Calculated properties

| formula | space group | system | functional | remark | result |
|---|---|---|---|---|---|
| diamond cubic silicon | #227 | Au-Ga pair (Au_{Si}–Ga_{Si}), lowest-energy configuration for each charge state | HSE | - | change in formation energy at a hydrostatic volume change of -1.5% (charge -1, Fermi level at the valence band top) 62 meV; change in formation energy at a hydrostatic volume change of +1.5% (charge -1, Fermi level at the valence band top) -64 meV; change in formation energy at -2% biaxial strain in the (001) plane in the most favourable orientation (charge -1, Fermi level at the valence band top) -158 meV; change in formation energy at +2% biaxial strain in the (001) plane in the most favourable orientation (charge -1, Fermi level at the valence band top) -403 meV; change in formation energy at -1% strain under uniaxial stress along [110] in the most favourable orientation (charge -1, Fermi level at the valence band top) -114 meV; change in formation energy at +1% strain under uniaxial stress along [110] in the most favourable orientation (charge -1, Fermi level at the valence band top) -161 meV |
| 4H-SiC | P63mc | S on C's site next to interstitial O, in its lowest form at each charge | HSE | not checked against measurements | change in formation energy at a hydrostatic volume change of -1.5% (charge 0) 391 meV; change in formation energy at a hydrostatic volume change of +1.5% (charge 0) -380 meV; change in formation energy at -2% biaxial strain in the (001) plane (charge 0) 936 meV; change in formation energy at +2% biaxial strain in the (001) plane (charge 0) -949 meV; change in formation energy at -1% strain under uniaxial stress along [100] in the most favourable orientation (charge 0) 160 meV; change in formation energy at +1% strain under uniaxial stress along [100] in the most favourable orientation (charge 0) -202 meV |
| B3 aluminum arsenide | - | Te-vacancy pair (Te_{As}–v_{Al}), lowest-energy configuration for each charge state | HSE | not checked against measurements | change in formation energy at a hydrostatic volume change of -1.5% (charge -1, Fermi level at the valence band top) -15 meV; change in formation energy at a hydrostatic volume change of +1.5% (charge -1, Fermi level at the valence band top) -2 meV; change in formation energy at +2% biaxial strain in the (001) plane in the most favourable orientation (charge -1, Fermi level at the valence band top) -174 meV; change in formation energy at -1% strain under uniaxial stress along [110] in the most favourable orientation (charge -1, Fermi level at the valence band top) -87 meV; change in formation energy at +1% strain under uniaxial stress along [110] in the most favourable orientation (charge -1, Fermi level at the valence band top) -57 meV |
| wurtzite aluminum nitride | - | Si-Zr pair (Si_{Al}–Zr_{Al}), lowest-energy configuration for each charge state | HSE | the pair may not be bound; not checked against measurements | change in formation energy at a hydrostatic volume change of -1.5% (charge +2, Fermi level at the valence band top) 108 meV; change in formation energy at a hydrostatic volume change of +1.5% (charge +2, Fermi level at the valence band top) -103 meV; change in formation energy at -2% biaxial strain in the (001) plane (charge +2, Fermi level at the valence band top) -14 meV; change in formation energy at +2% biaxial strain in the (001) plane (charge +2, Fermi level at the valence band top) 21 meV; change in formation energy at -1% strain under uniaxial stress along [100] in the most favourable orientation (charge +2, Fermi level at the valence band top) -22 meV; change in formation energy at +1% strain under uniaxial stress along [100] in the most favourable orientation (charge +2, Fermi level at the valence band top) -11 meV |